| formula | symmetry | case | functional | remark | transition level above valence band (+1/-1) [eV] | transition level below conduction band (+1/-1) [eV] |
|---|---|---|---|---|---|---|
| CdBe$_2$Se$_3$ | Fdd2 | Al substitutional on Be, position 8a, x/a = 0, y/b = 0, z/c = 0.5 | HSE06 | further charges may be stable | 2.96 | 0.38 |
| Cd3SeS2 | Fdd2 | interstitial H | r2SCAN+rVV10 with HSE06 band edges | further charges may be stable | 1.77 | 0.12 |